DFT results

Q: What does r2SCAN meta-GGA give for Al5Au3Y2 (space group Cmc2_1)?
A: The formation energy per atom is -0.7 eV/atom.

Q: What does r2SCAN+U give for Mn4O8Rb (space group C2/m)?
A: The formation energy per atom is -2.0 eV/atom.

Task: estimate the r2SCAN meta-GGA result for In4Ni15V (space group P4/mmm).
Answer: formation energy per atom -0.1 eV/atom

Task: estimate the r2SCAN+rVV10 result for Cl4CsNbO (space group C2).
Answer: formation energy per atom -2.1 eV/atom